Computed values

HSE06 gives electrons in TbAs in Fm-3m a Seebeck coefficient at 600 K (doping 1e+18 per cm³) of -10 μV/K, a Seebeck coefficient at 600 K (doping 1e+19 per cm³) of -10 μV/K, a Seebeck coefficient at 600 K (doping 1e+20 per cm³) of -12 μV/K and a Seebeck coefficient at 600 K (doping 1e+21 per cm³) of -25 μV/K.
r2SCAN + SOC gives p-type conduction in Sr₂MoO₅ in #1 (remark: The holes are so heavy that they may hop rather than move in bands, which the calculation assumes) a Seebeck coefficient at 600 K (doping 1e+18 per cm³) of 825 μV/K, a Seebeck coefficient at 600 K (doping 1e+19 per cm³) of 626 μV/K, a Seebeck coefficient at 600 K (doping 1e+20 per cm³) of 428 μV/K and a Seebeck coefficient at 600 K (doping 1e+21 per cm³) of 228 μV/K.
r2SCAN + SOC gives electrons in AgGa2AsSe2 in I-4m2 (remark: The undoped crystal's own electrons and holes change the coefficient by 10 μV/K or more up to 10¹⁸ per cm³ at 600 K and up to 10¹⁸ at 900 K, and the second set's often at heavier doping and lower temperature too. Those values hang on the gap, and on giving electrons and holes the same relaxation time. r2SCAN usually makes a gap too narrow. HSE06 gives these bands a gap of 0.84 eV) a Seebeck coefficient at 600 K (doping 1e+18 per cm³) of -243 μV/K and a Seebeck coefficient at 600 K (doping 1e+19 per cm³) of -112 μV/K.
HSE06 + SOC predicts that p-type conduction in TaSbF₁₀ in #2 (remark: The holes are so heavy that they may hop rather than move in bands, which the calculation assumes) has a Seebeck coefficient at 600 K (doping 1e+18 per cm³) of 867 μV/K, a Seebeck coefficient at 600 K (doping 1e+19 per cm³) of 668 μV/K, a Seebeck coefficient at 600 K (doping 1e+20 per cm³) of 470 μV/K and a Seebeck coefficient at 600 K (doping 1e+21 per cm³) of 275 μV/K.
r2SCAN + SOC gives p-type conduction in Cd₂OS in #36 (remark: The undoped crystal's own electrons and holes change the coefficient by 10 μV/K or more up to 10¹⁸ per cm³ at 600 K and up to 10¹⁹ at 900 K, and the second set's often at heavier doping and lower temperature too. Those values, of which some even have their sign reversed, hang on the gap, and on giving electrons and holes the same relaxation time. r2SCAN usually makes a gap too narrow. HSE06 gives these bands a gap of 1.06 eV) a Seebeck coefficient at 600 K (doping 1e+18 per cm³) of 308 μV/K, a Seebeck coefficient at 600 K (doping 1e+19 per cm³) of 499 μV/K, a Seebeck coefficient at 600 K (doping 1e+20 per cm³) of 309 μV/K and a Seebeck coefficient at 600 K (doping 1e+21 per cm³) of 121 μV/K.
HSE06 + SOC predicts that electrons as charge carriers in CaNb₂O₆ in #55 has a Seebeck coefficient at 600 K (doping 1e+18 per cm³) of -588 μV/K, a Seebeck coefficient at 600 K (doping 1e+19 per cm³) of -390 μV/K, a Seebeck coefficient at 600 K (doping 1e+20 per cm³) of -202 μV/K and a Seebeck coefficient at 600 K (doping 1e+21 per cm³) of -68 μV/K.
r2SCAN + SOC gives electrons as charge carriers in CsLaCdTe₃ in #63 a Seebeck coefficient at 600 K (doping 1e+18 per cm³) of -599 μV/K, a Seebeck coefficient at 600 K (doping 1e+19 per cm³) of -402 μV/K, a Seebeck coefficient at 600 K (doping 1e+20 per cm³) of -210 μV/K and a Seebeck coefficient at 600 K (doping 1e+21 per cm³) of -74 μV/K.
r2SCAN + SOC predicts that holes in Sr(BrO3)2·H2O in C2/c (remark: The holes are so heavy that they may hop rather than move in bands, which the calculation assumes) has a Seebeck coefficient at 600 K (doping 1e+18 per cm³) of 821 μV/K, a Seebeck coefficient at 600 K (doping 1e+19 per cm³) of 623 μV/K, a Seebeck coefficient at 600 K (doping 1e+20 per cm³) of 424 μV/K and a Seebeck coefficient at 600 K (doping 1e+21 per cm³) of 225 μV/K.
HSE06 + SOC predicts that p-type conduction in wurtz-stannite Ag₂ZnSiS₄ has a Seebeck coefficient at 600 K (doping 1e+18 per cm³) of 663 μV/K, a Seebeck coefficient at 600 K (doping 1e+19 per cm³) of 465 μV/K, a Seebeck coefficient at 600 K (doping 1e+20 per cm³) of 273 μV/K and a Seebeck coefficient at 600 K (doping 1e+21 per cm³) of 108 μV/K.
r2SCAN + SOC predicts that holes in B20 RhSi in P213 (remark: The undoped crystal's own electrons and holes change the coefficient by 10 μV/K or more up to 10²¹ per cm³ at 300 K, up to 10²¹ at 600 K and up to 10²¹ at 900 K, and the second set's often at heavier doping and lower temperature too. Those values hang on the overlap, and on giving electrons and holes the same relaxation time. HSE06 gives these bands no gap) has a Seebeck coefficient at 600 K (doping 1e+18 per cm³) of 23 μV/K, a Seebeck coefficient at 600 K (doping 1e+19 per cm³) of 23 μV/K, a Seebeck coefficient at 600 K (doping 1e+20 per cm³) of 28 μV/K and a Seebeck coefficient at 600 K (doping 1e+21 per cm³) of 56 μV/K.
r2SCAN + SOC gives electrons as charge carriers in CaY₂F₈ in #42 a Seebeck coefficient at 600 K (doping 1e+18 per cm³) of -526 μV/K, a Seebeck coefficient at 600 K (doping 1e+19 per cm³) of -330 μV/K, a Seebeck coefficient at 600 K (doping 1e+20 per cm³) of -149 μV/K and a Seebeck coefficient at 600 K (doping 1e+21 per cm³) of -53 μV/K.
r2SCAN + SOC gives electrons as charge carriers in hexagonal BiPO₄ in #152 a Seebeck coefficient at 600 K (doping 1e+18 per cm³) of -713 μV/K, a Seebeck coefficient at 600 K (doping 1e+19 per cm³) of -515 μV/K, a Seebeck coefficient at 600 K (doping 1e+20 per cm³) of -317 μV/K and a Seebeck coefficient at 600 K (doping 1e+21 per cm³) of -126 μV/K.
HSE06 + SOC gives electrons in KAlMo2O8 in P-3m1 (remark: The electrons are so heavy that they may hop rather than move in bands, which the calculation assumes) a Seebeck coefficient at 600 K (doping 1e+18 per cm³) of -847 μV/K, a Seebeck coefficient at 600 K (doping 1e+19 per cm³) of -649 μV/K, a Seebeck coefficient at 600 K (doping 1e+20 per cm³) of -450 μV/K and a Seebeck coefficient at 600 K (doping 1e+21 per cm³) of -250 μV/K.
r2SCAN + SOC predicts that electrons as charge carriers in Ag₂Al₂SeS₃ in #5 has a Seebeck coefficient at 600 K (doping 1e+18 per cm³) of -394 μV/K, a Seebeck coefficient at 600 K (doping 1e+19 per cm³) of -205 μV/K and a Seebeck coefficient at 600 K (doping 1e+20 per cm³) of -67 μV/K.
HSE06 + SOC predicts that electrons in 1T-HfS2 in P-3m1 has a Seebeck coefficient at 600 K (doping 1e+18 per cm³) of -708 μV/K, a Seebeck coefficient at 600 K (doping 1e+19 per cm³) of -510 μV/K, a Seebeck coefficient at 600 K (doping 1e+20 per cm³) of -315 μV/K and a Seebeck coefficient at 600 K (doping 1e+21 per cm³) of -138 μV/K.
HSE06 + SOC gives electrons as charge carriers in InF in #129 a Seebeck coefficient at 600 K (doping 1e+18 per cm³) of -16 μV/K, a Seebeck coefficient at 600 K (doping 1e+19 per cm³) of -16 μV/K, a Seebeck coefficient at 600 K (doping 1e+20 per cm³) of -16 μV/K and a Seebeck coefficient at 600 K (doping 1e+21 per cm³) of -18 μV/K.